Calculated properties

Task: estimate the ωB97M-V/SMD//B3LYP-D4 result for Ge–Sn bond oxidation in GeF<sub>3</sub>-SnH<sub>3</sub> (GeSn cluster model) by aqueous H<sub>2</sub>O<sub>2</sub> (stepwise oxidation mechanism, 3 additional explicit waters, etchant concentration 1 mol/L) (remark: this method missed its lab check).
Answer: G<sub>rel</sub> of the 1st intermediate (adduct, T = 25 °C, referenced to separated reactants) 29.7 kJ mol⁻¹, Gibbs energy of the second transition state relative to the separated reactants (Sn-O forms, Ge-Sn breaks and Ge-O breaks, 25 °C) 74.5 kJ/mol, free-energy change at 25 °C from the separated reactants to the second intermediate (in which the bond is broken and the site left vacant) 21.1 kJ mol⁻¹, Gibbs energy of the third transition state relative to the separated reactants (Sn-O forms and Sn-O breaks, 25 °C) 54.0 kJ/mol and Gibbs free energy of INT3 relative to separated reactants (bond broken, nothing in its place, 25 °C) 33.5 kJ mol⁻¹

Task: estimate the PBE0-D3(BJ)/SMD//B3LYP-D4 result for the breaking of the Ga-O bond in a cluster model of Ga<sub>2</sub>O<sub>3</sub>, Ga(OH)<sub>2</sub>(H<sub>2</sub>O)-OGa(OH)<sub>2</sub>(H<sub>2</sub>O), by aqueous H<sub>2</sub>O<sub>2</sub> along a pathway that preserves the latter's O-O bond (3 added explicit waters, c(etchant) = 1 mol/L, via initial addition of the new group to the metal) (remark: this method missed its lab check; includes the metal's uptake of water; the metal may hold too few waters; forms with a further bridge, which can be much lower, were left out).
Answer: free-energy difference at 25 °C (first intermediate, with the bond intact and a non-water entering group attached to the metal, minus separated reactants) 4.7 kJ mol⁻¹

Q: What does LC-ωPBE-D3(BJ)/SMD//B3LYP-D4 give for Cd–Se bond oxidation in Cd(OH)(H<sub>2</sub>O)<sub>2</sub>-SeH (CdSe cluster model) by aqueous Br<sub>2</sub> (stepwise oxidation mechanism, 3 additional explicit waters, etchant concentration 1 mol/L) (remark: this method missed its lab check; a structure keeps a stray imaginary mode; includes the metal's uptake of water; the metal may hold too few waters)?
A: The G(INT1) − G(separated reactants), intact bond, metal with no new group other than water, 25 °C is -49.9 kJ mol⁻¹.